DFT results

GdHg (110) in Pm-3m by r2SCAN => r2SCAN-calculated energy of nondissociative adsorption of NH3 -0.92 eV